Computed values

compound, system, method, remark, result
acidic Si-O hydrolysis of Si(OH)3-OAl(OH)2(H2O) (Al silicate cluster) with H3O⁺(aq), "3 further explicit waters, etchant at 1 mol/L, associative path", ωB97M-V/C-PCM//B3LYP-D4, "this method missed its lab check; the change with temperature is unreliable; the metal has fewer neighbors than in many solids, so may react far more easily than its film; the metal may hold too few waters; forms with a further bridge, which can be much lower, were left out", "log10 of the Eyring rate per bond in s⁻¹ (80 °C, 1 mol/L of etchant) 0.9; log10 of the Eyring rate per bond in s⁻¹ (160 °C, 1 mol/L of etchant) 1.7"
rupture of the silicon–oxygen bond of the low-k organosilicate model compound Si(CH3)3-OSiH3 by the NH2O⁻ anion in an aqueous medium, "3 further explicit waters, etchant at 1 mol/L, associative path", ωB97M-V/C-PCM//B3LYP-D4, this method missed its lab check; the change with temperature is unreliable, "log10 of the Eyring rate per bond in s⁻¹ (80 °C, 1 mol/L of etchant) 3.5"
aqueous reaction in which the HO2⁻ anion oxidizes the silicon–germanium bond of the SiGe model cluster SiH(GeH3)(OH)-GeH3, "3 further explicit waters, etchant at 1 mol/L, multistep oxidation", PBE0-D3(BJ)/SMD//B3LYP-D4, this method missed its lab check; the change with temperature is unreliable; ωB97M-V's barriers for Ge and SiGe are far above those from measured etch rates, "log10 of the Eyring rate per bond in s⁻¹ (80 °C, 1 mol/L of etchant) 6.4"
aqueous reaction in which the HO2⁻ anion oxidizes the germanium–silicon bond of the SiGe model cluster GeH3-SiH3, "3 further explicit waters, etchant at 1 mol/L, multistep oxidation", PBE0-D3(BJ)/SMD//B3LYP-D4, this method missed its lab check; the change with temperature is unreliable; ωB97M-V's barriers for Ge and SiGe are far above those from measured etch rates, "log10 of the Eyring rate per bond in s⁻¹ (80 °C, 1 mol/L of etchant) 5.6"
"Si–O bond-breaking reaction in the etching of SiO2 by aqueous HF2⁻ with NH4⁺, modeled by the Si(OSiH3)(OH)2-OSiH3 cluster", "3 further explicit waters, etchant at 1 mol/L, its parts already together, associative path", LC-ωPBE-D3(BJ)/SMD//B3LYP-D4, this method missed its lab check; the change with temperature is unreliable, "log10 of the Eyring rate per bond in s⁻¹ (80 °C, 1 mol/L of preassociated etchant) 2.2"
Si-O bond breaking by NH3(aq) in SiO2 modeled as a Si(OH)2F-OSi(OH)3 cluster, "3 further explicit waters, etchant at 1 mol/L, associative path", LC-ωPBE-D3(BJ)/SMD//B3LYP-D4, this method missed its lab check; the change with temperature is unreliable, "log10 of the Eyring rate per bond in s⁻¹ (80 °C, 1 mol/L of etchant) -1.4"
the aqueous cleavage of the Si-N bond of Si(SiH3)(NH2)2-NHSiH3 (a cluster model of silicon-rich nitride) by OH⁻, "3 further explicit waters, etchant at 1 mol/L, associative path", LC-ωPBE-D3(BJ)/SMD//B3LYP-D4, this method missed its lab check; the change with temperature is unreliable; ωB97M-V's Si-N barriers are far below those from measured etch rates, "log10 of the Eyring rate per bond in s⁻¹ (80 °C, 1 mol/L of etchant) 2.8"
"Si-N bond breaking by H2O (HF-assisted, aqueous, Si3N4 cluster model Si(NHSiH3)2F-NHSiH3)", "3 further explicit waters, etchant at 1 mol/L, associative path", PBE0-D3(BJ)/SMD//B3LYP-D4, this method missed its lab check; the change with temperature is unreliable; ωB97M-V's Si-N barriers are far below those from measured etch rates, "log10 of the Eyring rate per bond in s⁻¹ (80 °C, 1 mol/L of etchant) 2.8"